First-principles data

Within MACE-MPA-0 (machine-learned potential), Sc₄Sb₂SiP (P3̄m1) (remark: without LO-TO splitting) is found to have a highest Γ-point phonon frequency of 308 cm⁻¹. Li2MgCdAs2 (P-4m2) was studied in DFT (r2SCAN) (remark: without LO-TO splitting), where its highest Γ-point phonon frequency equals 375 cm⁻¹. the cobalt nickel germanide Co₂NiGe (P4/mmm) was studied in DFT (PBEsol) (remark: doubtful: it relaxed to a cell whose proportions differ from the given one's by over 8%; without LO-TO splitting), where its highest Γ-point phonon frequency equals 304 cm⁻¹. WFe₂Ni intermetallic (P4/mmm) was studied in DFT (PBEsol) (remark: without LO-TO splitting), where its highest Γ-point phonon frequency equals 269 cm⁻¹.